Calculated properties

Crystal, Space group, System, Method, εzz (z normal to the (11-20) plane) [%]
zinc silicon nitride, R3m, (11-20) in-plane biaxial strain of +4.5%, PBEsol, -2.249
AlBP2, R3m, (11-20) in-plane biaxial strain of -1%, PBEsol, 0.539